Formula	Symmetry	Functional	Shear modulus [GPa]	Young's modulus [GPa]
CuO2	No. 205	r²SCAN+U	101	260